Computed values

1. Ti3P2Se [P63/mmc]: r²SCAN (remark: the magnetic order is undecided) largest atomic moment 0.46 μB, magnetisation 0.13 T, size of the spin polarisation at Fermi level 2 %, lead of parallel spins over the best other order 2 meV per magnetic atom
2. Fe5TiO9 [P3c1]: r²SCAN largest atomic moment 3.72 μB, magnetisation 0.00 T, size of the spin polarisation at Fermi level 0.00 %, lead of parallel spins over the best other order -217 meV per magnetic atom
3. Cs₅NiO₂(O₂)₂ [P1, No. 1]: r²SCAN+U (remark: the magnetic order is undecided) largest atomic moment 0.84 μB, magnetisation 0.04 T, lead of parallel spins over the best other order 0.0 meV per magnetic atom
4. LaMoO₃ [Pnma, No. 62]: r²SCAN+U largest atomic moment 1.67 μB, magnetisation 0.00 T, lead of parallel spins over the best other order -89 meV per magnetic atom
5. YMn2Si2 [I4/mmm]: r²SCAN largest atomic moment 2.38 μB, magnetisation 0.00 T, size of the spin polarisation at Fermi level 0.00 %, lead of parallel spins over the best other order -28 meV per magnetic atom [observed: ordered moment 2.4 μB (for Mn)]
6. Ni₂HgCd [Fdd2, No. 43]: r²SCAN largest atomic moment 0.66 μB, magnetisation 0.20 T, size of the spin polarisation at Fermi level 18 %, lead of parallel spins over the best other order 10 meV per magnetic atom
7. RuOCl₂ [Immm, No. 71]: HSE06+D3 largest atomic moment 0.78 μB, magnetisation 0.00 T
8. Na₂VMoO₆ [P1, No. 1]: r²SCAN+U largest atomic moment 0.64 μB, magnetisation 0.00 T, lead of parallel spins over the best other order -44 meV per magnetic atom
9. AgO₂ [P3̄m1, No. 164]: r²SCAN+rVV10 largest atomic moment 0.24 μB, magnetisation 0.00 T, size of the spin polarisation at Fermi level 0.00 %, lead of parallel spins over the best other order -27 meV per magnetic atom
10. Ag2NiO3 [C2/m]: r²SCAN+U largest atomic moment 1.62 μB, magnetisation 0.00 T, size of the spin polarisation at Fermi level 0.00 %, lead of parallel spins over the best other order -16 meV per magnetic atom
11. perovskite LaNiO₃ [R3̄c, No. 167]: r²SCAN largest atomic moment 0.98 μB, magnetisation 0.21 T, size of the spin polarisation at Fermi level 100 %, lead of parallel spins over the best other order 13 meV per magnetic atom
12. Cs2CoUO6 [Immm]: r²SCAN+U largest atomic moment 2.86 μB, magnetisation 0.00 T, lead of parallel spins over the best other order -332 meV per magnetic atom
13. Na₂AgCu₃O₆ [C2/m, No. 12]: r²SCAN+U largest atomic moment 0.35 μB, magnetisation 0.00 T, size of the spin polarisation at Fermi level 97 %, lead of parallel spins over the best other order -10 meV per magnetic atom
14. Ba2FeScO6 [P63mc]: r²SCAN+U largest atomic moment 2.76 μB, magnetisation 0.00 T, lead of parallel spins over the best other order -4 meV per magnetic atom
15. Mn₆AlSi [P4/mmm, No. 123]: r²SCAN largest atomic moment 3.55 μB, magnetisation 0.35 T, size of the spin polarisation at Fermi level 77 %, lead of parallel spins over the best other order -195 meV per magnetic atom
16. Li₃MgS₈ [R3̄, No. 148]: r²SCAN largest atomic moment 0.23 μB, magnetisation 0.00 T, size of the spin polarisation at Fermi level 0.00 %, lead of parallel spins over the best other order -17 meV per magnetic atom
17. ScTa₂S₆ [P3̄1m, No. 162]: r²SCAN+rVV10 largest atomic moment 0.24 μB, magnetisation 0.06 T, size of the spin polarisation at Fermi level 91 %, lead of parallel spins over the best other order 12 meV per magnetic atom
18. KTiO₂ [I4̄2d, No. 122]: r²SCAN+U largest atomic moment 0.59 μB, magnetisation 0.00 T, lead of parallel spins over the best other order -22 meV per magnetic atom
19. CuNOF4 [P21/m]: r²SCAN+rVV10 largest atomic moment 1.10 μB, magnetisation 0.00 T, lead of parallel spins over the best other order -288 meV per magnetic atom
20. Gd₂Po₂O₇ [Fd3̄m, No. 227]: r²SCAN (remark: the magnetic order is undecided) largest atomic moment 6.88 μB, magnetisation 0.00 T, lead of parallel spins over the best other order -2 meV per magnetic atom
21. LaY₅Te₄ [R3̄m, No. 166]: r²SCAN+rVV10 (remark: the magnetic order is undecided) largest atomic moment 0.34 μB, magnetisation 0.00 T, size of the spin polarisation at Fermi level 0.00 %
22. Li₂ZnNi₂TiO₆ [C2/m, No. 12]: r²SCAN largest atomic moment 1.62 μB, magnetisation 0.00 T, lead of parallel spins over the best other order -7 meV per magnetic atom
23. Sr₂TaO₄ [I4/mmm, No. 139]: r²SCAN largest atomic moment 0.22 μB, magnetisation 0.00 T, size of the spin polarisation at Fermi level 0.00 %, lead of parallel spins over the best other order -15 meV per magnetic atom
24. CrFeAl₄ [P1, No. 1]: r²SCAN largest atomic moment 2.59 μB, magnetisation 0.00 T, size of the spin polarisation at Fermi level 0.00 %, lead of parallel spins over the best other order -152 meV per magnetic atom
25. TiOF [P21/c]: r²SCAN+rVV10 (remark: the magnetic order is undecided) largest atomic moment 0.68 μB, magnetisation 0.34 T, size of the spin polarisation at Fermi level 100 %, lead of parallel spins over the best other order 2 meV per magnetic atom
26. CaFeC [P4₂/nnm, No. 134]: r²SCAN largest atomic moment 2.53 μB, magnetisation 0.00 T, size of the spin polarisation at Fermi level 0.00 %, lead of parallel spins over the best other order -247 meV per magnetic atom
27. TiRu₂O₆ [P2₁/c, No. 14]: r²SCAN largest atomic moment 0.92 μB, magnetisation 0.00 T, size of the spin polarisation at Fermi level 0.00 %, lead of parallel spins over the best other order -97 meV per magnetic atom
28. LaGdCuTiO₆ [P1̄, No. 2]: r²SCAN+U largest atomic moment 6.87 μB, magnetisation 0.00 T, lead of parallel spins over the best other order -4 meV per magnetic atom
29. CoFe₂N₃ [Imm2, No. 44]: r²SCAN largest atomic moment 2.90 μB, magnetisation 0.00 T, size of the spin polarisation at Fermi level 0.00 %
30. SrFe₄O₇ [P3̄1c, No. 163]: r²SCAN largest atomic moment 3.80 μB, magnetisation 0.00 T, lead of parallel spins over the best other order -412 meV per magnetic atom
31. Ti₄Se₃S [P6̄m2, No. 187]: r²SCAN largest atomic moment 0.94 μB, magnetisation 0.00 T, size of the spin polarisation at Fermi level 0.00 %, lead of parallel spins over the best other order -35 meV per magnetic atom
32. PaMnC₂ [P4/nmm, No. 129]: GGA-PBEsol largest atomic moment 1.39 μB, magnetisation 0.40 T, size of the spin polarisation at Fermi level 50 %, lead of parallel spins over the best other order 12 meV per magnetic atom